First-principles data

Calculations on Hf4CO in P2/m, No. 10 with PBEsol yield a lowest zone-center optical phonon frequency (negative if imaginary) of 85.96 cm-1.
With EAM (force field), we obtain for hcp Ag ((11-20)-plane biaxial strain: +1%) a lowest zone-center optical phonon frequency (negative if imaginary) of 72.62 cm-1.
Calculations on rock-salt InTe (-1% [111] uniaxial strain) with r²SCAN yield a lowest zone-center optical phonon frequency (negative if imaginary) of 82.04 cm-1.
Calculations on Ta5Fe in P4/mmm (+1.2% biaxial strain in the (100) plane) with PBEsol yield a lowest zone-center optical phonon frequency (negative if imaginary) of 62.14 cm-1.
With PET-OMat-S (machine-learned potential), we obtain for NbV2C2 in C2/c, No. 15 a lowest zone-center optical phonon frequency (negative if imaginary) of 181.4 cm-1.
With HSE06, we obtain for CdAgNaGeSe4 in I-4, No. 82 (-0.5% [100] uniaxial strain) a lowest zone-center optical phonon frequency (negative if imaginary) of 33.28 cm-1.
Calculations on AlPdTe4 in C2/m, No. 12 (-2.4% equibiaxial strain in (001), other strain components zero) with PBEsol yield a lowest zone-center optical phonon frequency (negative if imaginary) of 61.46 cm-1.
With PBE0, we obtain for In2CuAgTe4 in I-4, No. 82 (at p = 4 GPa) a lowest zone-center optical phonon frequency (negative if imaginary) of 32.62 cm-1.
Calculations on Ag2GeTe3 in Imm2, No. 44 with PBEsol (remark: metallic, and in good metals electrons carry most of the heat; the lattice part leaves out scattering by electrons, so may be too high) yield a lowest zone-center optical phonon frequency (negative if imaginary) of 25.60 cm-1, an average κ_L at room temperature of 1.476 W/m-K and a directionally averaged lattice thermal conductivity at room temperature without isotope scattering of 1.484 W/m-K.
With r²SCAN, we obtain for Zn2BaAs2 in P4/mmm, No. 123 a lowest zone-center optical phonon frequency (negative if imaginary) of 23.22 cm-1.
Calculations on PtZrHfS6 in P3m1, No. 156 (+2.25% equibiaxial strain in (0001), other strain components zero) with r2SCAN+D3(BJ) yield a lowest zone-center optical phonon frequency (negative if imaginary) of 20.53 cm-1.
With rVV10, we obtain for WTaSe2Te2 in P3m1, No. 156 ((0001)-plane biaxial strain: +1%) a lowest zone-center optical phonon frequency (negative if imaginary) of 17.96 cm-1.
Calculations on Cd4STe3 in Amm2 with r²SCAN yield a lowest zone-center optical phonon frequency (negative if imaginary) of 27.70 cm-1, an average κ_L at room temperature of 3.880 W/m-K and a directionally averaged lattice thermal conductivity at room temperature without isotope scattering of 3.932 W/m-K.
With r²SCAN, we obtain for Cd2Sn2AsSb3 in C2 a lowest zone-center optical phonon frequency (negative if imaginary) of 36.34 cm-1.
Calculations on RuHfI6 in P-31m, No. 162 ((0001)-plane biaxial strain: +0.75%) with HSE06+D3 yield a lowest zone-center optical phonon frequency (negative if imaginary) of -32.89 cm-1.
With LDA, we obtain for AlCo2Ta in P4/mmm, No. 123 a lowest zone-center optical phonon frequency (negative if imaginary) of 144.3 cm-1.
With PBEsol, we obtain for ordered ZnS0.75Se0.25 in P-4m2, No. 115 a lowest zone-center optical phonon frequency (negative if imaginary) of 65.48 cm-1, an average high-frequency dielectric constant of 6.414, an isotropically averaged refractive index n(λ → ∞) of 2.533 and a double refraction (n_e − n_o) of -0.006.
With r²SCAN, we obtain for AuV4 in I4/m, No. 87 a lowest zone-center optical phonon frequency (negative if imaginary) of 140.4 cm-1.
Calculations on NbCoPtSi2 in I-4m2 with r²SCAN yield a lowest zone-center optical phonon frequency (negative if imaginary) of 94.18 cm-1.
Calculations on Mg2Zr2Cd in I4/mmm (on the lattice of Mg2Zr2Zn) with MACE-MPA-0 (machine-learned potential) yield a lowest zone-center optical phonon frequency (negative if imaginary) of 94.65 cm-1.
With HSE06, we obtain for BaNiCu2 in R3m a lowest zone-center optical phonon frequency (negative if imaginary) of 43.56 cm-1.
Calculations on ordered GeS0.5Se0.5Te in P3m1, No. 156 (same cell size and shape as Sn2SSeTe2) with rVV10 yield a lowest zone-center optical phonon frequency (negative if imaginary) of -110.2 cm-1.
With WC, we obtain for Ag2LaZn in R-3m, No. 166 (same cell size and shape as MgLaAg2) a lowest zone-center optical phonon frequency (negative if imaginary) of 61.45 cm-1.
With PBEsol, we obtain for Cd6S5Se in P3m1, No. 156 a lowest zone-center optical phonon frequency (negative if imaginary) of 23.75 cm-1.
Calculations on beta-NaFeO2-type ZnGeN2 ((001)-plane biaxial strain: +2.25%) with PBEsol yield a lowest zone-center optical phonon frequency (negative if imaginary) of 125.2 cm-1, an average high-frequency dielectric constant of 6.226 and an isotropically averaged refractive index n(λ → ∞) of 2.495. When ZnGeN2 (Pna21) is measured, the refractive index is 2.46 (film, at 632.8 nm, along c, ellipsometry).
With PBEsol, we obtain for MgBeGe2As4 in I-4 (on the lattice of MgBeSn2As4) a lowest zone-center optical phonon frequency (negative if imaginary) of 86.47 cm-1.
Calculations on MoZrSe3Te in P3m1, No. 156 ((0001)-plane biaxial strain: -1%) with r2SCAN+rVV10 yield a lowest zone-center optical phonon frequency (negative if imaginary) of 19.82 cm-1.
With SevenNet-l3i5 (machine-learned potential), we obtain for GaCo3Mg2 in R-3m, No. 166 ((0001)-plane biaxial strain: +2%) a lowest zone-center optical phonon frequency (negative if imaginary) of 96.03 cm-1.
Calculations on COSe in R3m, No. 160 with r2SCAN+D3(BJ) yield a lowest zone-center optical phonon frequency (negative if imaginary) of 89.16 cm-1.
With MACE-MPA-0 (machine-learned potential), we obtain for Sn2InCuO6 in R3, No. 146 a lowest zone-center optical phonon frequency (negative if imaginary) of 78.98 cm-1.
Calculations on ZnCu2Zr in Fm-3m, No. 225 with HSE06 yield a lowest zone-center optical phonon frequency (negative if imaginary) of 137.2 cm-1.
Calculations on CaLaInSn in F-43m with BEEF-vdW yield a lowest zone-center optical phonon frequency (negative if imaginary) of 94.35 cm-1.